Calculated properties

Within r2SCAN+rVV10, RbTl4Br5 (R-3m) is found to have an enthalpy of formation of -1.2 eV per atom.